Calculations on [Co(C₆H₆NO₆)(H₂O)₂]- in aqueous media (distorted octahedral, quartet, ligand bound by 1 amine N and 3 carboxyl O; ligand, in any protonation state: nitrilotriacetate) with B3LYP-D4/C-PCM with no outer waters yield a shortest Co–O bond distance to the ligand's carboxyl O of 2.059 Å, a maximum bond length d(Co–O) to the ligand's carboxyl oxygen of 2.085 Å, a d(Co–N_amine) of 2.204 Å, a min. Co–water bond length of 2.126 Å and a maximum Co–O(water) bond length of 2.294 Å.